Calculated properties

Compound	Symmetry	System	Functional	Electron affinity (EA) [eV]
Na3Ca2TaO6(001)	Fddd, No. 70	thickness t = 9.8 Å	HSEsol	0.76